Calculated properties

Q: What does a mean-field microkinetic model on optB88-vdW//rev-vdW-DF2 (worse than guessing on published processes) give for thermal ALD of Cu on Cu(111) from Cu(hfac)2, then H2 (doses: 10 Pa for 2 s then 100 Pa for 10 s, with 5 s purges, hfac: hexafluoroacetylacetonate) (remark: this model missed its lab check; the precursor already loosens a ligand as it lands; the model has no sink for the precursor's carbon, so any that stays limits growth; self-limited growth, with solid C favoured)?
A: The net growth per cycle (GPC) of Cu at 300 °C is 0.20 atoms/nm² and the net growth per cycle (GPC) of Cu at 400 °C is 1.2 atoms/nm².